Calculated properties

amorphous 1:2:1 indium-gallium-zinc oxide, O atom (neighbours Ga at 1.85 Å (which has 4 O), Zn at 1.96 Å (4 O), In at 2.21 Å (6 O)), undefected host, quenched structure no. 7, broadening width 1 eV, energies corrected to reproduce the experimental peak in ZnO by r2SCAN with half a core hole (remark: not checked against measurements; a learned potential made the glass) => σ_peak (O K-edge absorption, 1st of 2 peaks) 1.32 Mb, O K-edge absorption cross section at the 2nd of 2 peaks 1.18 Mb
fluorinated hexagonal La2O3(0001), with 15.0 F per nm², band of the antisymmetric La-O stretch of O bonded to three La (one mode per cell), 1.2 nm² cell by r2SCAN+rVV10 (remark: not checked against measurements; one of several forms of this termination) => per-cell infrared absorption intensity for light polarized normal to the surface 48 km/mol
tetragonal STO, substitutional Pt on the Ti site (PtTi), net magnetization 0 μB (q = 0), 1 μB (q = -1) by HSE06 + one-dimensional multiphonon theory (remark: depends on the cell's size; may include a distortion of the host itself; from an extrapolated curve; such values missed their lab check badly, and real capture can be far faster) => direct multiphonon-emission cross section for conduction-band electron capture at room temperature, q = 0 1.3e-20 cm², direct multiphonon-emission cross section for conduction-band electron capture at 150 K, q = 0 1.5e-23 cm², direct multiphonon-emission cross section for conduction-band electron capture at 450 K, q = 0 2.3e-19 cm², electron capture coefficient C_n at room temperature by direct multiphonon capture, initial charge state 0 1.5e-13 cm³/s, activation energy of the electron capture cross-section near 300 K, charge state 0 0.21 eV
reaction Ru(tmm)(CO)3(g) + 26/9 O3(g) → Ru(s) + 4 CO2(g) + 3 CO(g) + 7/3 H2(g) + 2/3 H2O(g), tmm: trimethylenemethane by ωB97M(2) with measured sublimation enthalpies (remark: the same calculation in ωB97M-V missed its lab check) => reaction enthalpy at 298 K -21.99 eV
slab of Si0.5Ge0.5(100)-(2×1) with one Cl at each end of every surface dimer, one impact of a neutral 50 eV Kr atom, along the normal, straight-in line passing 0.53 Å from Cl (z = +2.0 Å) and 1.22 Å from Ge (z = 0), z from the top, slab at 0 K by r2SCAN molecular dynamics (remark: one trajectory, not a mean) => r_min(projectile–Cl) over the trajectory 1.61 Å, r_min(projectile–Ge) over the trajectory 2.80 Å, r_min(projectile–Si) over the trajectory 2.23 Å, maximum Si recoil energy in the slab 13.07 eV, maximum Ge recoil energy in the slab 27.21 eV, maximum Cl recoil energy in the slab 13.70 eV
clean Al(111) surface, surface Al atom (bonded to 6 Al, and to Cl of the adsorbate; 0.3 Å above the adsorbate-free surface's top heavy atom) beside the adsorbed product of the step AlCl3 → AlCl2* + Cl*, coverage 0.91 × 10¹⁴ cm⁻² by PBEsol ΔSCF on r2SCAN+rVV10 geometries (remark: its lab check passed, but had no case like this; the product may have lower forms) => Al 2p3/2 core-level binding energy relative to E_F (calibrated against one experimental peak) 73.03 eV, ΔBE(Al 2p3/2) vs. the substrate peak 0.38 eV
rutile SnO2 (P42/mnm), interstitial O, net spin 1 μB at charge +1 and 0 μB at charge 0 by HISS (remark: such values missed their lab check) => vertical emission energy for radiative capture of an electron by the defect in charge state +1 0.65 eV, optical ionization energy (vertical) for hole detrapping from charge +1 3.40 eV
RuO2 (P42/mnm), Cl migration by the interstitial mechanism, at rest Cl takes a site of O and pushes that atom out, in the fastest direction, along [001], under 1 bar each of HCl and H2, as if the solution stayed dilute and no compound formed by PBEsol + harmonic transition-state theory on rescaled r2SCAN geometries and vibrations (remark: not checked against measurements; run without spin, though r2SCAN would give the crystal moments; one saddle of the network is mostly a move of host atoms, with an assumed prefactor; an unconverged hop may be higher; reaching this path from the most stable site may cost more) => base-10 logarithm of the permeability in atoms per meter per second at 100 °C -71.4, base-10 logarithm of the permeability in atoms per meter per second at 400 °C -32.0, base-10 logarithm of the permeability in atoms per meter per second at 800 °C -13.7